DFT results

Compound  Space group  System  Functional  Remark  Result
CoFe3MnSc  R3m, no. 160  -  r2SCAN  -  magnetic moment 2.00 Bohr magnetons per atom
Pb3Te5Zn2  I-4m2, no. 119  -  r2SCAN  -  wavenumber of the lowest-lying optical phonon at the Brillouin zone centre (negative if imaginary) -26.24 cm^-1
AgGeY2  Amm2, no. 38  -  PET-OMAD-S (machine-learned potential)  -  bulk modulus B_0 75 GPa
Cu2MgSc  Fm-3m, no. 225  +2% biaxial strain in the (111) plane  OFR2  -  calculated energy gap 0.00 eV
ordered YSc0.5Ga0.5N2  R3m, no. 160  -  PET-OMAD-S (machine-learned potential)  -  bulk modulus B_0 179 GPa
FePdPtTa  I-4m2, no. 119  +1% biaxial strain in the (001) plane  PBEsol  -  wavenumber of the lowest-lying optical phonon at the Brillouin zone centre (negative if imaginary) 120.6 cm^-1
AgBr2Cs  R-3m, no. 166  -  PBEsol  -  formation energy from the elements -1.08 eV atom⁻¹
Zr2TiNi  P4mm  -  MACE-MPA-0 (machine-learned potential)  -  G_Hill 30.20 GPa; polycrystalline Young's modulus (Hill) 82.77 GPa; C11 159.6 GPa; C12 70.92 GPa; C13 92.18 GPa; C33 128.0 GPa
B5N4Sb  I-4, no. 82  -  PET-OMAD-S (machine-learned potential)  -  volume 7.9 Å³ per atom
AlAu3Ga2Se6  C2/m, no. 12  -  r2SCAN  doubtful  directional harmonic mean hole mass ⟨1/m_h*⟩⁻¹ 0.484 mₑ
CsKMgSe2  I-4m2, no. 119  -  r2SCAN  -  formation energy from the elements -1.15 eV atom⁻¹
ordered NbNiGe0.5Si0.5  P4mm, no. 99  -  r2SCAN  -  density of states within about 0.2 eV of the Fermi energy 0.794 states/eV per atom; ħω_p (directional average) 3.898 eV; intraband plasma energy for polarisation parallel to the basal plane 3.142 eV; Drude plasma energy ħω_p along the c axis 5.082 eV; (ρλ)_avg over directions 11.18 10⁻¹⁶ Ω m²; basal-plane ρλ 16.21 10⁻¹⁶ Ω m²